Simulation summary

| compound | symmetry | system | functional | lowest optical phonon frequency at Γ (imaginary shown as negative) [cm⁻¹] |
|---|---|---|---|---|
| MgSiN₂ | R3m, #160 | on the lattice of MgGeN2 | DFT (r2SCAN) | 224.5 |
| anatase TiO₂ | I4₁/amd, #141 | - | DFT (PBEsol) | 138.8 |
| Ti₄AlSi₃ | I4/mmm, #139 | - | PET-MAD-S 1.6 (machine-learned potential) | 92.27 |
| CoPt3Ni4Si8 | Cm | - | SevenNet-0 (machine-learned potential) | 51.51 |
| Ni2SSe | P-6m2 | at 1.5 GPa | DFT (PBEsol) | 101.1 |
| RhNiAl2 | P4/mmm | +2.4% uniaxial strain along [001], other dimensions held | DFT (PBE) | 135.3 |
| rutile WO₂ | P4₂/mnm, #136 | - | DFT (PBE) | 144.4 |
| ordered Sn₀.₂₅Ge₀.₂₅Si₀.₅O₂ | Imm2, #44 | - | rigid-ion Morse (force field) | -207.8 |
| CoBr2 | - | sheet | PET-OMat-S (machine-learned potential) | 87.12 |
| HfSSe | P3m1 | +2% biaxial strain in the (0001) plane, other dimensions held | PET-OMAD-S+D3(BJ) (machine-learned potential) | 109.8 |
| BaCdOS | R3m, #160 | - | SevenNet-l3i5+D3(BJ) (machine-learned potential) | 30.82 |
| CaZnO₂ | R3m, #160 | - | rigid-ion Morse (force field) | 72.77 |